formula; symmetry; method; formation enthalpy [eV atom⁻¹]
K₂PdH₄; #139; PET-OMAD-S (machine-learned potential); -0.31